With r2SCAN meta-GGA, we obtain for a Ga atom (bonded to 5 O; 3.48 Å from the defect) at an O vacancy (charge 0; the missing O was bonded to 1 In, 2 Ga and 1 Zn; nearest metals Ga at 1.5 Å, Zn at 1.7 Å, Ga at 2.3 Å, In at 2.3 Å and Ga at 3.5 Å) in non-crystalline In–Ga–Zn oxide with [In]:[Ga]:[Zn] = 1:4:1 (remark: such values missed their lab check; a learned potential made the glass) a ⁷¹Ga quadrupolar coupling constant C_Q of 24.3 MHz and a quadrupole asymmetry parameter η of 0.26.

Calculations on a Ga atom (bonded to 5 O; to 4 O without the defect; 2.44 Å from the defect) at interstitial H (charge -1; as a hydroxyl; nearest metals Ga at 2.4 Å, Ga at 2.6 Å, Zn at 2.7 Å, Ga at 3.0 Å and Ga at 3.2 Å) in gallium zinc oxide (amorphous, 5 Ga per 1 Zn) with LAK on r2SCAN geometries (remark: such values missed their lab check; a learned potential made the glass; metals trap two of the electrons; includes a lasting rearrangement of the glass) yield a ⁷¹Ga quadrupolar coupling constant C_Q of 10.1 MHz.